First-principles data

Formula & Case & Functional & Remark & Result \\
\hline
OH-terminated amorphous TiO$_2$ (4.1 OH nm⁻²) & reaction O-H* + HfCl4 → O-HfCl3* + HCl at a full inhibitor layer of 3-hexyne (bound by hexyne + H* → C6H11*; 2.7 per nm²), 1.46 nm² cell & optB88-vdW//r2SCAN+rVV10 & not checked against measurements; one patch of a glass that a learned potential made; the separated products may be too high & ΔE$_r$ for non-interacting reactants going to non-interacting products -0.53 eV \\
hydroxylated (-111) face of monoclinic-phase HfO$_2$ bearing 2.3 terminal and 2.3 bridging OH groups per square nanometer & Mo atom (bonded to O and 4 Cl, and to O of the surface) of intact adsorbed MoOCl4, coverage 0.76 per nm² & r2SCAN on r2SCAN+rVV10 geometries & partly dissociated, with a bond stretched by over 18%; a bond of the surface opens & ground-state partial charge on Mo from Bader analysis 2.51 e \\